Task: estimate the r2SCAN meta-GGA result for Pnma Rh2Si(010) with one adsorbed N atom per cell (surface cell area 80 Å²) (remark: not checked against measurements; a wider cell would probably scatter more).
Answer: k∥-conserving fraction of electron reflection 0.66 and interband reflection probability of electrons 0.53